First-principles data

## H4NI (space group P4/nmm), sheet, 1 layer
r2SCAN+SOC results
me*: 0.53 m_e

## Cu4Al3 (space group R3m)
r2SCAN meta-GGA results
a-axis lattice constant: 2.721 Å
unit cell dimension c: 43.11 Å
ρ_calc: 6.041 g/cm3
mean nearest-neighbor separation: 2.543 Å
minimum nearest-neighbour distance: 2.518 Å
lab value: Cu4Al3 (ζ): density 5.6 g/cm³

## Mg₅LaAg₄ (space group P4/mmm, tetragonal), (101) surface, slab thickness = 9.7 Å
HISS results
average DOS within approximately ±0.2 eV of the Fermi level: 0.438 states/eV per atom

## YRhZnCd₃ (space group R3m, rhombohedral)
GGA-PBEsol results
remark: doubtful
modulus of rigidity (Hill average): 22.51 GPa
Young's modulus E in the Hill approximation: 62.95 GPa
ν_VRH: 0.398

## Ti₃Ag (space group P4/nmm, tetragonal), Li-on-Ag substitution (Li_Ag), 1/8 substitution
PET-OMat-S (machine-learned potential) results
substitutional energy: -0.03 eV

## Nb₅Se₄ (space group I4/m, tetragonal), Pt-on-Nb substitution (Pt_Nb) (7-fold site), 1/15 substitution
r2SCAN meta-GGA results
a-axis lattice constant: 9.896 Å
unit cell dimension c: 3.505 Å
mean distance between the dopant and its 7 nearest neighbours: 2.795 Å
change in average atomic volume: 0.622 %

## Y₂PdCuAl₄ (space group Amm2, orthorhombic), (010) surface, slab thickness = 10.6 Å
GGA-PBEsol results
work function φ: 4.04 eV

## CdZn5S2Se4 (space group P3m1), neutral Cd-on-Zn antisite (site 4 of 5), 36-atom cell
HSE06 hybrid DFT results
calculated largest energy gap near the Fermi level: 2.293 eV
calculated gap between the highest occupied and lowest unoccupied levels: 2.293 eV

## LaZnF5 (space group C2/c), neutral O interstitial, 28-atom cell
r2SCAN meta-GGA results
maximum atomic displacement in the host lattice: 1.337 Å

## Au₆In₃Sb₂ (space group P2₁/c, monoclinic), (001) surface, slab thickness = 4.9 Å
HISS results
remark: doubtful: it includes the strain energy of another functional's geometry
surface energy σ: 0.49 J m-2

## Mg₃IrCu (space group Cmcm, orthorhombic), (110) surface, slab thickness = 8.6 Å
HSE06 hybrid DFT results
calculated energy band gap: 0.00 eV

## SrSc₄Zn₅ (space group P4/mmm, tetragonal), (110) surface, slab thickness = 9.6 Å
r2SCAN meta-GGA results
surface energy σ: 1.12 J m-2

## L12 Cu₃Zn, (111) surface, slab thickness = 8.4 Å
HSE06 hybrid DFT results
remark: doubtful: it includes the strain energy of another functional's geometry
surface energy σ: 1.20 J m-2

## Ti₄In₃, thin film exposing the (0001) face, ~12 Å thick ({0001} of the parent hexagonal lattice), outermost In replaced by Mg
r2SCAN meta-GGA results
remark: doubtful
work function φ: 4.09 eV

## PbCdSn₂Se₄ (space group P2/m, monoclinic), neutral Sn-on-Cd antisite defect (Sn_Cd), 32-atom cell, chemical potentials of the pure elements
PET-OMat-S (machine-learned potential) results
formation energy E_f: -0.02 eV

## SnGeSe₂ (space group Pmn2₁, orthorhombic), Al-on-Sn substitution (Al_Sn), Al doping level: 25%
rev-vdW-DF2 results
total spin magnetic moment of the cell: 1 μ_B
largest atomic spin magnetic moment: 0.145 μ_B

## V₄C₂PS (space group P6̄m2, hexagonal), (112̄0) surface, slab thickness = 6.1 Å
DFT-LDA results
average DOS within approximately ±0.2 eV of the Fermi level: 0.944 states/eV per atom

## MgO (space group P6₃mc, hexagonal), (112̄0) surface, slab thickness = 4.9 Å
r2SCAN meta-GGA results
electron affinity χ: 2.26 eV
lab value: MgO (Fm-3m): electron affinity 1 eV

## YAlO3 (space group Pnma), As substituting for Al, 1 in 8
r2SCAN+D3(BJ) results
substitutional energy: 8.03 eV

## Pt₂Ag (space group P2₁/m, monoclinic), (001) surface, slab thickness = 8.3 Å
HISS+SOC results
work function φ: 4.53 eV

## FePdP (space group P4/nmm, tetragonal), (100) surface, slab thickness = 7.2 Å
MGGAC results
average DOS within approximately ±0.2 eV of the Fermi level: 0.540 states/eV per atom
largest atomic spin magnetic moment: 2.801 μ_B

## NaLi2LaBi2 (space group C2/m), neutral Li vacancy, 24-atom cell, from the pure elements
BLYP results
remark: doubtful: it includes the strain energy of another functional's geometry
formation energy E_f: 1.12 eV

## RbGaCr₂O₈ (space group C2/m, monoclinic), Ca-on-Rb substitution (Ca_Rb), 1/4 substitution
r2SCAN+rVV10 results
remark: doubtful: it includes the strain energy of another functional's geometry
substitutional energy: -1.77 eV

## IrAl₃ (space group Pnma, orthorhombic)
r2SCAN meta-GGA results
remark: doubtful: it relaxed to a cell whose proportions differ from the given one's by over 8%
average DOS within approximately ±0.4 eV of the Fermi level: 0.190 states/eV per atom

## Sc5BiSe4 (space group Immm), neutral Se vacancy (site 2 of 2), 30-atom cell, from the pure elements
SOGGA11 results
remark: doubtful: it includes the strain energy of another functional's geometry
formation energy E_f: 3.68 eV

## IrGe₂ (space group Fm3̄m, cubic)
HSE06 hybrid DFT results
remark: doubtful: it includes the strain energy of another functional's geometry
formation energy per atom: -0.30 eV atom⁻¹

## BaTiS4 (space group C2/c), (110) surface, 12.7 Å film
HSE12 results
calculated min. direct gap: 2.691 eV

## alpha-BiFeO₃, Hf-on-Fe substitution (Hf_Fe), 1/6 substitution
DFT-LDA results
remark: doubtful: the moment doesn't fit the electron count, so bands are partly filled on this k-mesh
total spin magnetic moment of the cell: 4.468 μ_B
largest atomic spin magnetic moment: 3.661 μ_B

## In₈Te₂Se₃S₃ (space group Cm, monoclinic)
rVV10 results
remark: without LO-TO splitting
highest phonon wavenumber at q = 0 (without LO–TO splitting): 260 cm-1

## Pt5Pd3 (space group R-3m), neutral Pt vacancy (site 1 of 3), 32-atom cell
r2SCAN meta-GGA results
avg. 1NN radial relaxation around the defect (+ outward, − inward): -0.058 Å
maximum atomic displacement in the host lattice: 0.064 Å

## SrZnGa (space group P6₃/mmc, hexagonal), Cd-on-Zn substitution (Cd_Zn), 1/8 substitution
GGA-PBEsol results
average DOS within approximately ±0.4 eV of the Fermi level: 0.622 states/eV per atom

## Sn₂ZnO₃ (space group Pmn2₁, orthorhombic), nanosheet, thickness 1 layer
rVV10 results
remark: doubtful
mh* (harmonic average over directions): 2.069 m_e